Computed values

GdSc22AlTe12S24 in Pm, (101) surface plane by r2SCAN+rVV10 => surface energy 0.59 J/m²